DFT results

DFT (PBEsol) gives VMnCoSi in F-43m a bulk modulus B_0 of 260 GPa. MACE-MPA-0 (machine-learned potential) predicts that Ca5Ag4Zn in P4/mmm has a bulk modulus B_0 of 31 GPa. PET-OMat-S (machine-learned potential) predicts that YIr2GaSi in P4/nmm has a bulk modulus B_0 of 159 GPa. PET-OMat-S (machine-learned potential) gives Nb3MoRu2 in P4/mmm a bulk modulus B_0 of 219 GPa. r2SCAN meta-GGA predicts that V2FeNiSn2 in I-42d has a bulk modulus B_0 of 158 GPa. DFT (PBEsol) gives TaNbMoP3 in Cm a bulk modulus B_0 of 216 GPa. DFT (PBEsol) gives Ti3Mo2Al in P4/mmm a bulk modulus B_0 of 154 GPa. PET-OMat-S (machine-learned potential) predicts that K4LiCuAsSb in Cm has a bulk modulus B_0 of 17 GPa. PET-OMAD-S (machine-learned potential) gives SrMgZnGa2 in I-4m2 a bulk modulus B_0 of 47 GPa. r2SCAN meta-GGA predicts that Cs2I3Br in Cm has a bulk modulus B_0 of 8 GPa. PET-OMat-S (machine-learned potential) gives Ni4CuRhAl8 in Cmmm a bulk modulus B_0 of 108 GPa. PET-OMat-S (machine-learned potential) gives Pt5PdNi6 in Immm a bulk modulus B_0 of 206 GPa. rev-vdW-DF2 predicts that LuCl2Br in C2/m has a bulk modulus B_0 of 15 GPa. EAM (force field) predicts that Co3Ni2AgAl15 in Cm (remark: doubtful: it relaxed to a cell whose proportions differ from the given one's by over 8%) has a bulk modulus B_0 of 94 GPa. rigid-ion Morse (force field) predicts that Mg2Zn2SiGeO8 in Cm has a bulk modulus B_0 of 115 GPa. N12 predicts that Ba3SrO3 in R3m has a bulk modulus B_0 of 36 GPa.